First-principles data

crystal & symmetry & case & theory & work function Φ [eV] & expt. \\
\hline
Ge2Te3(10-13) surface & P-31m & - & r2SCAN+rVV10 & 4.88 & - \\
cubic strontium molybdate(IV) & - & (211)-oriented surface & r2SCAN & 3.69 & - \\
Ca3ZnO(001) surface & Imma & - & r2SCAN & 2.63 & - \\
CrB-type tantalum monoboride(130) surface & - & - & r2SCAN & 4.67 & TaB (Cmcm): work function 2.89 eV \\
Y2CoIn8(111) surface & P4/mmm & - & r2SCAN & 3.79 & - \\
ZrNi4Pt(110) surface & F-43m & - & r2SCAN & 4.18 & - \\
TcCoSi4(102) surface & I4/mcm & no spin & r2SCAN & 4.90 & - \\
Y2PS(10-17) surface & R-3m & - & r2SCAN & 3.25 & - \\
Cu8Al & I4/mmm & (101) surface & r2SCAN & 4.45 & - \\
Sc2Ni3Be & R-3m & (20-25) surface, no spin & r2SCAN & 3.61 & - \\
V5C2(11-1) surface & C2/c & - & r2SCAN & 3.74 & - \\
Pd4Cu3(001) surface & C2/m & - & r2SCAN & 4.79 & - \\
Nb4CoSi(102) surface & P4/mcc & no spin & r2SCAN & 3.81 & - \\
SrLa5Bi6(10-1) surface & C2/m & - & r2SCAN+rVV10 & 4.33 & - \\
TaNi5Cu2 & I4/mmm & (114) surface, no spin & r2SCAN & 4.95 & - \\
V6C2N & P-31m & (2-1-11) surface & r2SCAN & 4.59 & - \\
Co2Al3 & I4/mmm & (110) surface & r2SCAN & 4.62 & - \\
Nb4NiGe(332) surface & P4/mcc & no spin & r2SCAN & 4.25 & - \\
In4Te(501) surface & I4/m & - & r2SCAN+rVV10 & 4.35 & - \\
CaCu4P2(211) surface & P42/mnm & - & r2SCAN & 4.09 & - \\
MnSn4(116) surface & I4/mmm & - & r2SCAN+rVV10 & 4.24 & - \\
CaLu2Co9(01-15) surface & R-3m & - & r2SCAN & 3.41 & - \\
ThCr2Si2-type SmNi2As2(001) surface & - & no spin & r2SCAN & 2.60 & - \\
Y4PtTe(100) surface & Pnma & - & r2SCAN & 2.86 & - \\
Sc5O7(10-2) surface & C2/m & - & r2SCAN & 2.68 & - \\
Fe2Ge(30-32) surface & P-62m & - & r2SCAN & 4.40 & - \\
δ-NbNi3(021) surface & - & no spin & r2SCAN & 4.65 & - \\
ScHf4N4(110) surface & I4/m & - & r2SCAN & 2.81 & - \\
Hf3AlN(130) surface & Cmcm & - & r2SCAN+rVV10 & 4.01 & - \\
Os2TaAl & Fm-3m & (221) surface & r2SCAN & 4.60 & - \\
CaNiIn4(100) surface & Cmcm & no spin & r2SCAN+rVV10 & 4.11 & - \\
BaCuTe2(111) surface & P4/nmm & - & r2SCAN & 4.50 & - \\